Task: estimate the r²SCAN result for PdNdSb [P63/mmc].
Answer: formation energy -1.19 eV/atom

Q: What does r2SCAN+rVV10 give for Sc4Te5S(100) surface [C2/m]?
A: The work function is 5.00 eV.

Task: estimate the r²SCAN result for Hf4InN3 [P63/mmc].
Answer: density 12.79 g/cm³, energy above competing phases 6 meV/atom, cohesive energy 6.80 eV/atom and states at Fermi level 0.22 per eV per atom

Task: estimate the HSE result for TaPaO5 [C2/c].
Answer: calculated least direct gap 4.42 eV

Q: What does a search for hops corrected in HSE06 (with a learned potential, which alone relaxed some or all structures) give for Cu2SrO2 [I41/amd] (remark: here with no correction for the supercell's size)?
A: The migration barrier for O by vacancies along the easiest path, by HSE06 is 0.51 eV.

Task: estimate the HSE result for LiAg26F27 [Fm-3m].
Answer: calculated band gap 1.36 eV

Q: What does r²SCAN give for Pd7Ge [Fm-3m]?
A: The shear modulus is 40 GPa and the Young's modulus is 112 GPa.

Task: estimate the r²SCAN result for Fe2RbSe3 [Cmcm].
Answer: shear modulus 10 GPa and Young's modulus 26 GPa

Task: estimate the r²SCAN result for monoclinic Ga2O3.
Answer: elongation of the equilibrium shape 1.28, flatness of the equilibrium shape 1.49, share of the equilibrium shape on its main form of face 41 %, mean surface energy of the equilibrium shape 0.94 J/m², formation energy of a 5 nm particle -1.997 eV per atom and sphericity of the equilibrium shape 0.817

Q: What does r²SCAN give for La4Ge3Sb(130) surface [Cmmm]?
A: The surface energy is 0.57 J/m2.

Task: estimate the r²SCAN result for Hf4SiN3(10-10) surface [P63/mmc].
Answer: surface energy 1.86 J/m2

Q: What does GGA-PBEsol give for Ga2PdLu [Cmcm]?
A: The density is 10.10 g/cm³, the energy above competing phases is -34 meV/atom and the states at Fermi level is 0.37 per eV per atom.

Task: estimate the r²SCAN result for Zr2BS [P63/mmc].
Answer: density 5.65 g/cm³, energy above competing phases -49 meV/atom, cohesive energy 6.51 eV/atom and states at Fermi level 0.40 per eV per atom

Q: What does r²SCAN give for Sn3Tl3Gd2(111) surface [Pmmm]?
A: The surface energy is 0.60 J/m2.

Q: What does spin-polarised G0W0 from r2SCAN (with r2SCAN+U's spin-orbit coupling added) give for NbSiO4 [I41/amd] (start: r²SCAN)?
A: The band gap by G0W0 from r2SCAN with spin-orbit coupling is 2.33 eV, the splitting of the conduction edge between the spins by G0W0 from r2SCAN with spin-orbit coupling is 0.00 eV and the margin from the conduction edge up to the lowest empty d level by G0W0 from r2SCAN with spin-orbit coupling is 0.00 eV.

Task: estimate the r²SCAN result for Os7B3 [P63mc].
Answer: magnetic moment 0.00 μB/atom

Q: What does r²SCAN give for Al21Pd8 [I41/a]?
A: The magnetic moment is 0.00 μB/atom.

Q: What does r²SCAN give for CdMgSeS [P3m1]?
A: The calculated band gap is 1.97 eV.

Q: What does HSE give for TiCdTeO6 [P312]?
A: The magnetic moment is 0.00 μB/atom.

Q: What does r²SCAN give for wurtzite GaN [P63mc] (anion: N)?
A: The energy of hydrolysis to NH3 is -0.59 eV per H₂O.

Task: estimate the an optimally tuned hybrid (PBE-based) result for α-PbO2-type SnO2 [Pbcn].
Answer: tuned share of exact exchange at short range 25.0 % and spread of the Wannier function that it's tuned on 0.89 Å²

Q: What does r²SCAN give for WNdBaNaO6 [F-43m]?
A: The density is 6.35 g/cm³ and the energy above competing phases is 93 meV/atom.

Q: What does r²SCAN give for a dilute Zn impurity in Hf3Si2 [P4/mbm]?
A: The heat of solution of Zn is 0.26 eV, the heat of solution of Zn at saturation is 0.44 eV, the change of volume by one atom of Zn is 2.1 Å³ and the binding energy of Zn with a vacancy is -0.18 eV.

Task: estimate the r²SCAN result for antiperovskite SnLa3C(100) surface.
Answer: surface energy 0.76 J/m2